## CoPdO₂ delafossite(101̄0) slab, 5.8 Å thick
r2SCAN meta-GGA results
N(E) within ~0.2 eV of EF: 0.516 states/eV per atom

## orthorhombic FeCo(010) slab (space group Cmmm, #65), 16.2 Å thick
DFT (PBE) results
N(E) within ~0.2 eV of EF: 0.883 states/eV per atom
DOS spin polarization near EF: -63.92 %
max. atomic spin moment ms: 2.848 Bohr magnetons